formula & system & theory & remark & log10 of the uptake rate on oxidised W over that on SiO2 (250 °C) & log10 of the uptake rate on oxidised W over that on SiO2 (400 °C) & log10 of the uptake rate on oxidised W over that on SiO2 (550 °C) \\
\hline
model W native-oxide surface (amorphous WO3, 4.1 OH sites/nm²) with respect to amorphous SiO2 (4.1 OH sites/nm²) & initial uptake of MoOCl4 with no inhibitor, 10 Pa precursor partial pressure & transition-state theory on r2SCAN+rVV10 (no better than guessing on published processes) & this method missed its lab check on sticking probabilities; first steps on ideal surfaces, not a film's selectivity; one patch of a glass that a learned potential made; the slab has a lower form; this approach missed its lab check on selectivity; uptake on oxidised W may be too low & -2.2 & -1.7 & -1.2 \\